Simulation summary

baddeleyite-type HfO₂, Sc–vacancy defect pair (Sc_Hf–V_O), in its lowest form at each charge by DD-r²SCAN (remark: not checked against measurements) => lowest principal value of the elastic dipole tensor for q = -1, E_F = E_VBM (positive = expansive) -3.4 eV, middle eigenvalue of the elastic dipole tensor, charge state -1, E_F at the valence band maximum (positive for lattice expansion) -2.2 eV, largest eigenvalue of the defect force-dipole tensor at charge -1, with the Fermi level at the valence band edge (positive when the defect expands the lattice) 3.1 eV
interstitial O in a TiN(001)/m-HfO₂(010)/TiN(001) stack with an excess of 3.7 O per nm², 6.7 Å from the electrode's outer plane at interface 1, in the monoclinic HfO2, 9.4×10¹³ per cm² by DFT-HSE06 (remark: one site in one model; a lone defect's would differ; only one void was searched; not checked against measurements) => E_f at the electrode's E_F (O₂ molecule reference) -0.84 eV
S at the coincidence interface of Ru(0001) with N-terminated WC-type TaN(0001), one solute atom per 1.01 nm², matched at 16:13 surface cells, rotated by 13.9°, TaN strained by 2.2% and 2.2% by RPBE (remark: the same calculation in r2SCAN missed its lab check; an idealized interface, with no sites tried inside the TaN; the fracture surfaces are metastable) => Rice-Wang ΔW_sep per solute, solute retained on the cleaved TaN surface (< 0 embrittling) -1.54 eV
polar orthorhombic (Pca21) HfO₂ with Y on 6.25% of the cation sites and compensating vacancies on 1.56% of the O sites, clamped to the polar phase's (111) plane at -1% biaxial strain, in its own lowest orientation, one quasi-random Hf30Y2O63 cell by HSE06 on r²SCAN+rVV10 geometries (remark: not checked against measurements) => calculated E_g (counting any defect levels) 4.9 eV
one Ca atom on suspended single-layer 1H-WS₂ with one O substituting for S on the upper side by RPBE on r²SCAN+rVV10 geometries (remark: the same calculation in r2SCAN+rVV10 missed its lab check) => adsorption energy at the most stable site, relative to the isolated atom (positive = bound) 0.88 eV, ΔE_TS for atom permeation, referenced to the gas-phase atom 6.57 eV, relative energy of the deepest site (zero: adatom on pristine sheet) -0.63 eV, energy at the top of the pass-through path measured from the adatom state on the pristine monolayer 6.82 eV
the gas-phase dissociation SbMe2(NEtMe) → SbMe2 + NEtMe by PBE0-D3(BJ)//ωB97X-D3(BJ) (remark: not checked against measurements) => BDE at 0 K 2.09 eV
ScAl (No. 221), vacancy-mediated Mn diffusion, on Al's site, paired with a vacancy of Al, rich limits set by the pure elements or spontaneous vacancies, ignoring other compounds by PBEsol on r²SCAN geometries (remark: the same calculation in r2SCAN missed its lab check; the whole cell distorts, so it may depend on the cell's size; an upper bound; diffusion in real samples may be far faster) => diffusion activation energy at the equilibrium vacancy concentration under Sc-rich conditions 3.34 eV, diffusion activation energy at the equilibrium vacancy concentration under Al-rich conditions 4.28 eV
hexagonal La₂O₃ (No. 164), Al–Al defect pair (Al_La–Al_La), charge +1, spin 1/2, about C1 symmetry, nucleus: La with 7 O at 2.31 to 2.75 Å, 2.75 Å from the atom with the most spin by r²SCAN on HSE06 geometries (remark: the isotropic part lacks core polarization) => ¹³⁹La Fermi contact hyperfine coupling -7.78 MHz, anisotropic ¹³⁹La hyperfine coupling constant b (A∥ = a + 2b) 21.4 MHz
gaseous GeCl(NMe2)2, name: chlorobis(dimethylamido)germanium by binary-encounter-Bethe (BEB) theory on Hartree-Fock orbitals with an ωB97M-V threshold (remark: this method missed its lab check; its ionization threshold is unsure) => maximum of the total ionization cross section σ_ion(E) for electron collisions 21.4 Å²
the aqueous conversion of [V(C2O4)(H2O)4]⁺ (octahedral, triplet, ligand bound by 2 carboxyl O) to [V(C2O4)(H2O)5]⁺ (capped trigonal prismatic, triplet, ligand bound by 2 carboxyl O), balanced by liquid water; ligand, in any protonation state: oxalate by ωB97M-V/SMD//B3LYP-D4 with no outer waters (remark: not checked against measurements) => standard Gibbs energy change at 25 °C 15.7 kJ mol⁻¹
rhombohedral YOF (R-3m), Se on F's site by DFT-HSE06 (remark: the host's gap may be too narrow; not checked against measurements) => (−1/+1) CTL above the VBM 2.63 eV, (−1/+1) CTL below the CBM 4.01 eV
a-In–Ga–Zn–O with cation ratio In:Ga:Zn = 2:1:3, Zn atom (bonded to 4 O; to 5 O without the defect; 2.75 Å from the defect) at interstitial H (charge -1; as H on metal; nearest metals Zn at 1.6 Å, Zn at 1.7 Å, Zn at 2.8 Å, Zn at 2.8 Å and Ga at 3.0 Å) by LAK on r²SCAN geometries (remark: such values missed their lab check; a learned potential made the glass; usually not the lowest form at this charge) => ⁶⁷Zn quadrupolar coupling constant C_Q -19.5 MHz
monoclinic ZrO₂, N–Ti defect pair (N_O–Ti_Zr), charge +2, at a 3-fold site of O, C1 symmetry, local vibrational mode: the only one, mainly a stretch of O-N by PBEsol at r²SCAN's lattice (remark: its lab check passed, but had no case like this) => harmonic frequency ω 1032 cm-1
aqueous cleavage of the Si-O bond of Si(CH3)(OH)2-OSiH3 (a cluster model of a low-k organosilicate) by water (helped by F⁻), 3 further explicit waters, etchant at 1 mol/L, associative path by ωB97M-V/C-PCM//B3LYP-D4 (remark: this method missed its lab check; no saddle was found, so a constrained structure stands in for it; in ωB97M-V/SMD it lies below a neighboring minimum, so is no barrier from that side) => ΔG‡(TS1) vs. separated reactants (Si–O formation + H transfer, 25 °C) 75.2 kJ mol⁻¹
a single Zr adatom at a close-packed step of Mo(110) by DFT-PBEsol => relative energy of the lower-edge step site (terrace = 0) -1.043 eV
the reactant complex of the gas-phase oxidative addition RuCl2(CO)2 + SiH2Cl2 → Ru(SiH2Cl)Cl3(CO)2, singlet by r²SCAN-D4//ωB97X-D3(BJ) (remark: not checked against measurements) => ΔH_298 with respect to the isolated reactants -51.4 kJ mol⁻¹
2H-MoSe2 (P63/mmc) with Cl on 6.25% of the Se sites (2.0×10²¹ cm⁻³), bulk layered crystal, periodic array of neutral dopants, at the undoped r2SCAN+rVV10 lattice, site symmetry 3m, no spin-orbit coupling by TASK on r²SCAN+rVV10 geometries (remark: not checked against measurements; another form is close in energy, and other methods may prefer it; its carriers are neither clearly free nor bound) => valence-band shift ΔE_v relative to the undoped crystal, aligned at the host cores -0.057 eV, Bloch spectral weight of the VB edge 97 %, chlorine character of the valence band edge 0.5 %, VBM spin splitting (minority − majority) 0.087 eV
a-In–Ga–Zn–O with cation ratio In:Ga:Zn = 2:1:2, Zn atom (neighbours O at 1.95, 2.04, 2.08, 2.15 and 2.32 Å; nearest metal In at 3.05 Å), defect-free, quenched sample 7 by HSE06 ΔSCF on r²SCAN geometries (remark: not checked against measurements; a learned potential made the glass) => Zn 2p core-level binding energy shift relative to the Zn average in the defect-free film -0.01 eV
a-GaZnO (Ga:Zn = 1:1), Ga atom (with a share of the trapped electrons; neighbours O at 1.86 and 1.94 Å; H at 1.59 Å; nearest metal Zn at 2.39 Å; 1.39 Å from the defect) at an O vacancy with one H 2.4 Å away (charge -1; as H on metal; the missing O was bonded to 1 Ga and 2 Zn; the metals nearest to the vacant site are Ga at 1.4 Å, Zn at 1.6 Å, Zn at 1.7 Å, Ga at 3.3 Å and Ga at 3.4 Å) by r²SCAN ΔSCF (remark: not checked against measurements; a learned potential made the glass; metals trap two of the electrons; without the cell's charged background, about 0.2 eV higher per unit of positive charge) => Ga 2p core-level binding energy shift relative to the Ga average in the defect-free film -0.23 eV
MoSi₂(110) surface step SiBrI₂(a) → SiI₂(a) + Br(a) (tetragonal phase, Mo/Si-terminated) by harmonic transition-state theory on r²SCAN+rVV10//rev-vdW-DF2 (remark: the same calculation in rev-vdW-DF2 missed its lab check on barriers) => log10 k_f(200 °C) in s⁻¹ 8.7, log10 k_f(300 °C) in s⁻¹ 9.4, log10 k_f(400 °C) in s⁻¹ 9.8, log10 of the site-normalized backward rate constant in s⁻¹ at unit coverages, 300 °C 8.7
a-InZnO (In:Zn = 1:1), In atom (bonded to 6 O; 3.35 Å from the defect) at interstitial H (charge -1; as a hydroxyl; nearest metals Zn at 2.4 Å, Zn at 2.5 Å, Zn at 2.6 Å, Zn at 2.8 Å and In at 3.3 Å) by LAK on r²SCAN geometries (remark: such values missed their lab check, which had only other elements; a learned potential made the glass; it may ionize in a larger cell; metals trap two of the electrons, and in HSE06 such forms are almost never as stable as charge +1) => ¹¹⁵In NQCC (C_Q) -177 MHz
Ta₂C (No. 164), V dissolved, rich limits set by the pure elements or spontaneous vacancies, ignoring other compounds by PBEsol on r²SCAN geometries (remark: not checked against measurements) => Q_int (equilibrium, Ta-rich, from the most stable site) 7.77 eV, Q_int (equilibrium, C-rich, from the most stable site) 8.77 eV
individual Au atom on the (0001) surface of Mg by transition-state theory on PBEsol with r²SCAN+rVV10's prefactor (remark: the same calculation in r2SCAN+rVV10 missed its lab check on barriers; only a scale, as the barrier is under 3 kT) => hop frequency per pathway in the easiest direction at 25 °C 6.5e+11 s⁻¹, hop frequency per pathway in the easiest direction at 100 °C 7.6e+11 s⁻¹, hop frequency per pathway in the easiest direction at 250 °C 9.2e+11 s⁻¹, hop frequency per pathway in the easiest direction at 400 °C 1e+12 s⁻¹
V_O–N complex near the Al₂O₃/Al₀.₂₅Ga₀.₇₅N(0001) interface, 0.8 Å into the amorphous Al2O3 from interface 1, the Ga face, (0001), of Al0.25Ga0.75N against Al2O3 by DFT-HSE06 (remark: one site in one model; shallow levels aren't counted) => stable defect charge at E_F − E_V = 0, with E_V that of Al₀.₂₅Ga₀.₇₅N 3 e, q (E_F at Al₀.₂₅Ga₀.₇₅N CBM) -1 e
gas-phase ligand exchange Co(Me-amd)2 + BH3 → CoH(Me-amd) + BH2N(C(CH3)(NCH3))(CH3), Me-amd: N,N'-dimethylacetamidinate by r²SCAN-D4//ωB97X-D3(BJ) (remark: not checked against measurements; a far lower saddle may exist) => enthalpy of TS 2 of 2 at 298 K relative to the separated reactants, quartet surface -80.4 kJ mol⁻¹
gaseous Te(OH)(OtBu), name: (tert-butoxo)(hydroxo)tellurium by binary-encounter-Bethe (BEB) theory on Hartree-Fock orbitals with an ωB97M-V threshold (remark: this method missed its lab check) => maximum of the total ionization cross section σ_ion(E) for electron collisions 18.0 Å²
La interstitial in a-W₆₄B₂₀N₁₆, relaxed from the largest voids, mean over sites by RPBE on r²SCAN geometries (remark: not checked against measurements; a learned potential made the glass) => heat of solution relative to bulk La 0.43 eV
the reactant complex of the gas-phase abstraction Ga(C2H5)3 + Br → Ga(C2H4)(C2H5)2 + HBr, doublet by r²SCAN-D4//ωB97X-D3(BJ) (remark: not checked against measurements) => ΔH_298 with respect to the isolated reactants -180.3 kJ mol⁻¹
the reaction Al(CH3CH(CH2)CH3)2Cl* → Al(CH3CH(CH2)CH3)Cl* + CH3CH(CH2)CH3* on Al-terminated NiAl(100) by rev-vdW-DF2 => Al–C distance in the transition state, breaking bond 2.44 Å, ν_imag of the transition state (magnitude, slab frozen) 102 cm-1, Q_ads^TS (Bader, net) -1.14 e, zero-point energy correction to the forward activation energy 0.04 eV
gaseous Mn(allyl), name: (allyl)manganese by binary-encounter-Bethe (BEB) theory on G0W0 levels//ωB97X-D3(BJ) (remark: not checked against measurements) => rate coefficient for ionization by electron impact (Maxwell–Boltzmann distribution, k_BT_e = 2 eV) 1.2e-15 m³/s, rate coefficient for ionization by electron impact (Maxwell–Boltzmann distribution, k_BT_e = 3 eV) 5.8e-15 m³/s, rate coefficient for ionization by electron impact (Maxwell–Boltzmann distribution, k_BT_e = 5 eV) 2.6e-14 m³/s, rate coefficient for ionization by electron impact (Maxwell–Boltzmann distribution, k_BT_e = 10 eV) 1e-13 m³/s
Ru diffusion along the coincidence interface of Rh(111) with O-terminated α-quartz SiO₂(0001), matched at 13:4 surface cells, rotated by 13.9°, SiO2 strained by -1.5% and -1.5% by DFT-r2SCAN (remark: this method missed its lab check; an idealized interface) => Ru_Rh–V_Rh pair migration barrier along [-101] 2.40 eV, Ru_Rh–V_Rh pair migration barrier along [1-21] 2.40 eV, E_m of the Ru interstitial/interstitialcy along [-101] 2.01 eV, E_m of the Ru interstitial/interstitialcy along [1-21] 2.01 eV
HfSiO₄ (No. 141), Y–H defect pair (Y_Hf–Hᵢ), charge +1, spin 1/2, about C1 symmetry, nucleus: H with 1 O at 0.99 Å and 1 Y at 2.62 Å, part of the defect, 2.61 Å from the atom with the most spin by PBEsol on HSE06 geometries => ¹H isotropic hyperfine coupling constant 0.23 MHz, axial component b of the ¹H hyperfine tensor (with A∥ = a + 2b) 1.71 MHz, Voronoi spin population of the atom 0.001 electrons